* LaY3As4 (Cmmm): r2SCAN+rVV10 enthalpy of formation -1.81 eV atom⁻¹
* AsSc2Y (Cmcm, no. 63): r2SCAN enthalpy of formation -0.85 eV atom⁻¹
* INd3S8Si2 (C2/c, no. 15): r2SCAN enthalpy of formation -1.69 eV atom⁻¹
* EuIn2Ni9 (P4/mbm, no. 127): r2SCAN enthalpy of formation -0.15 eV atom⁻¹
* AsC2SnTi4 (P-6m2, no. 187): r2SCAN enthalpy of formation -0.91 eV atom⁻¹
* CoCuHf4P2 (Pm, no. 6): r2SCAN enthalpy of formation -0.90 eV atom⁻¹
* KCeAgS3 (Cmcm): r2SCAN+rVV10 enthalpy of formation -1.51 eV atom⁻¹
* NbRuTa (P3m1, no. 156): r2SCAN enthalpy of formation -0.35 eV atom⁻¹
* InPtScZn (F-43m, no. 216): r2SCAN enthalpy of formation -0.72 eV atom⁻¹
* MgPd4Zn8 (I4/mmm, no. 139): r2SCAN enthalpy of formation -0.36 eV atom⁻¹
* CdO7Rb4Si2 (P-1, no. 2): r2SCAN enthalpy of formation -2.27 eV atom⁻¹
* CdLi8Tl3 (Cm, no. 8): r2SCAN enthalpy of formation -0.26 eV atom⁻¹
* TiMnB3 (Cmcm): r2SCAN enthalpy of formation -0.83 eV atom⁻¹
* SrAgGa2Sn (Imm2): r2SCAN enthalpy of formation -0.40 eV atom⁻¹
* Sr2TiNbO6 (C2/m): r2SCAN+U enthalpy of formation -3.34 eV atom⁻¹
* YbNi4Ga (Cmmm): r2SCAN enthalpy of formation -0.39 eV atom⁻¹